With PBEsol, we obtain for Mg₅Sn₃ (P4/mmm) (same cell size and shape as Cd₅Sn₃) a calculated bandgap of 0.00 eV.
With PBEsol, we obtain for CrZn₃ (I4/mmm) a calculated bandgap of 0.00 eV.
Calculations on CrOPSi (Pmc2₁) with PBEsol+DMFT (remark: not the ground state) yield a calculated bandgap of 0.65 eV.
With vdW-DF2, we obtain for C₁₈H₁₂N₄ (P1̄) (-1.5% (001) biaxial strain) a calculated bandgap of 1.57 eV.
Calculations on Co₂Cr (Cmcm) (+1% (001) biaxial strain) with HSE06 yield a calculated bandgap of 0.00 eV.
With PBEsol, we obtain for Co₅Fe₇NiPt (P4mm) (external pressure of 5 GPa) a calculated bandgap of 0.00 eV.
Calculations on FNiO₂ (C222₁) with SCAN+rVV10 yield a calculated bandgap of 0.00 eV.
Calculations on B19 PtV (Pmma) (uniaxial strain ∥ [100]: +2.4%) with PBEsol yield a calculated bandgap of 0.00 eV.